First-principles data

SrMg9Al2 (I41/amd), (101) surface, ending in 2 Mg over Al / r²SCAN / workfunction 3.60 eV